Calculated properties

When monoclinic SrB₂S₄ in No. 14 is calculated with r2SCAN with spin–orbit coupling, the spin splitting of the valence band is 0.00 meV, the linear spin-splitting coefficient for holes is 0.00 eV Å, the conduction-band spin splitting Δc is 0.00 meV and the spin-splitting coefficient αCB is 0.00 eV Å. We ran r²SCAN on tetragonal U₂SbO₂ in No. 139 and found that its reflectance at 450 nm is 31 %, its reflectance at 550 nm is 32 %, its reflectance at 633 nm is 35 % and its reflectance at 650 nm is 36 %. We ran r2SCAN+rVV10 on monoclinic PtTeI₂ in No. 11 and found that its density of states at the Fermi energy including spin-orbit interaction is 0.05 per eV per atom. When monoclinic C₁₅H₁₅Cl₅Cu₅N₃S₃ in No. 8 is calculated with r2SCAN+rVV10, the number of 2p electrons per nitrogen atom in filled states is 3.0, the nitrogen 2p band centre (filled states only, valence band top at zero) is -7.57 eV, the number of 1s electrons per hydrogen atom in filled states is 0.6, the hydrogen 1s band centre (filled states only, valence band top at zero) is -7.46 eV, the number of 3d electrons per copper atom in filled states is 9.8 and the copper 3d band centre (filled states only, valence band top at zero) is -1.44 eV. We ran r²SCAN on Mn3Ga2Cr12Se24 in I-4m2 and found that its mean Bader basin volume V_Bader of Mn is 15.2 Å^3, its mean Bader basin volume V_Bader of Ga is 15.4 Å^3, its mean Bader basin volume V_Bader of Cr is 10.8 Å^3 and its mean Bader basin volume V_Bader of Se is 28.5 Å^3. When monoclinic PaRb₂I₄Cl₂ in No. 12 is calculated with r2SCAN+rVV10 shifted to the HSE06 gap, the long-wavelength refractive index is 1.81, the clamped-ion dielectric permittivity ε(∞) is 3.28, the optical constant n at 589 nm is 1.85, the static electronic birefringence is 0.079, the optical birefringence at 589 nm is 0.091 and the Abbe number is 33. When Sc3HfZr4 in Pmm2 is calculated with r²SCAN, the ε″ (interband, 3 eV) is 15 and the ε″ (interband, 5 eV) is 6.4. We ran r²SCAN on Ir3PtGe4 in Pm and found that its reflectance at 450 nm is 47 %, its reflectance at 550 nm is 46 %, its reflectance at 633 nm is 47 % and its reflectance at 650 nm is 47 %.